DFT results

Sb2OTe2, sheet, -1.5% biaxial strain in its plane | GGA-PBE | directionally averaged hole effective mass (harmonic mean): 0.463 m₀ | strain energy: 3.261 meV atom⁻¹ | avg. in-plane σ_2D (tension > 0): -0.710 N/m